{"formula": "amorphous Al2O3", "case": "reaction Al-O + H2 → Al-H + H-O of one molecule with one Al-O bond, at one 1.78 Å bond picked as typical, with the attacked Al bonded to 5 O, and the leaving O to 3 Al at angles of 129° and 136° to the bond", "xc": "PBE0-D3(BJ) on r2SCAN+rVV10 geometries", "remark": "the same calculation in r2SCAN+rVV10 missed its lab check on reaction energies; a learned potential made the glass; other bonds change too; the search is unsure in glasses with a metal; the attacked bond doesn't fully break", "energy change on reaction, starting from the free gas and the gas-free glass (negative when favoured) [eV]": 1.64}
{"formula": "the reaction cyclo[CH(O)CH2CH2CHCHCH2CH2CH]* → cod* + O* on Ru(0001)", "case": "cod: 1,5-cyclooctadiene", "xc": "optB88-vdW//rev-vdW-DF2", "remark": "not checked against measurements", "reaction energy at infinite separation of the adsorbed species [eV]": -0.93}
{"formula": "W(C₂H₄)Cl₄* → WCl₄* + C₂H₄* on W(110)", "xc": "optB88-vdW//rev-vdW-DF2", "remark": "this method puts whole depositions too far uphill", "reaction energy at infinite separation of the adsorbed species [eV]": -0.44}
{"formula": "NH₂/NH-terminated β-Si₃N₄(0001) (6.0 and 6.0 nm⁻², respectively)", "case": "etch step (*N)SiF3 + H2O(g) + H2O(g) → *NH + H2O(g) + SiF3(OH)(g) (H2O breaking the last Si-N back bond, with a second H2O as the proton's relay; once the site has reacted with 2 HF; the site also has a dative bond), 1.50 nm² cell", "xc": "RPBE//r2SCAN+rVV10", "remark": "not checked against measurements; other bonds change too; the reference surface relaxed to a lower form", "reaction energy from the separated reactants to the separated products [eV]": -0.70}
{"formula": "the reaction MoCp2* + H* → Mo(Cp)* + CpH* on Mo(111)", "xc": "rev-vdW-DF2", "remark": "this method puts whole depositions too far uphill", "reaction energy at infinite separation of the adsorbed species [eV]": 0.02}
{"formula": "reaction TaBr* + H* → Ta* + HBr* on N-terminated ε-TaN(10-11)", "xc": "RPBE//rev-vdW-DF2", "remark": "this method puts whole depositions too far uphill", "reaction energy at infinite separation of the adsorbed species [eV]": 3.34}
{"formula": "SiH₂Cl₂* → SiHCl₂* + H* on the Si-terminated TaSi₂(101̄2) surface", "xc": "optB88-vdW//rev-vdW-DF2", "remark": "not checked against measurements", "reaction energy at infinite separation of the adsorbed species [eV]": -0.43}
{"formula": "CH₃CH₂CH₂CH* → CH₃CH₂CH₂C* + H* on the Al-terminated RuAl(100) surface", "xc": "optB88-vdW//rev-vdW-DF2", "remark": "not checked against measurements", "reaction energy at infinite separation of the adsorbed species [eV]": 0.74}
{"formula": "amorphous SiO2 with 4.1 OH per nm², carrying the product of O-H* + Ru(C6H6)(chd) → O-Ru(C6H6)(chd·H)*", "case": "reaction Ru(C6H6)(chd·H)* + H2 → RuH(C6H6)(chd·H)* + H* (with that H on an atom that held the fragment, and then RuC12H16 leaves to the gas), 1.45 nm² cell", "xc": "HSE06-D3(BJ)//r2SCAN+rVV10", "remark": "not checked against measurements; one patch of a glass that a learned potential made; the precursor's own reaction is doubtful; the reference surface relaxed to a lower form; the slab has a lower form", "final-state energy with products adsorbed, relative to reactants at infinite separation [eV]": -0.27, "reaction energy from the separated reactants to the separated products [eV]": 1.10, "desorption energy of the gaseous by-product [eV]": 1.37}
{"formula": "disordered RuO2 layer on Ru(0001), with 3.8 OH per nm² (a model of ruthenium's native oxide)", "case": "reaction Ru(tmm)(CO)3 → Ru(CO)3* + tmm* (Ru(tmm)(CO)3 = tricarbonyl(trimethylenemethane)ruthenium), 1.57 nm² cell", "xc": "optB88-vdW//r2SCAN+rVV10", "remark": "not checked against measurements; its electronic state is in doubt; one patch of a glass that a learned potential made", "final-state energy with products adsorbed, relative to reactants at infinite separation [eV]": -0.41}
{"formula": "amorphous hydrogenated silicon carbide (a-SiC:H) containing 42 at.% hydrogen (Si₄₀C₄₄H₆₀ model)", "case": "reaction Si-H + HCl → Si-Cl + H2 of one molecule with one Si-H bond, at one 1.51 Å bond picked as typical, with the attacked Si bonded to 1 H and 3 C, and the leaving H to 1 Si", "xc": "r2SCAN+rVV10", "remark": "this method missed its lab check on reaction energies; the glass is a bond-switching model", "reaction energy ΔE (from the isolated molecule and bare glass, byproduct released as gas, negative if favorable) [eV]": -0.22}
{"formula": "amorphous HfO2 with 6.7 OH per nm²", "case": "reaction HfCp(NMe2)3 → Hf(C5H5)(NMe2)2* + NMe2* (HfCp(NMe2)3 = (cyclopentadienyl)tris(dimethylamido)hafnium), 1.19 nm² cell", "xc": "rev-vdW-DF2//r2SCAN+rVV10", "remark": "not checked against measurements; one patch of a glass that a learned potential made; the path is probably at a poor site", "annealed-surface reaction energy, separated reactants to adsorbed products [eV]": -1.02}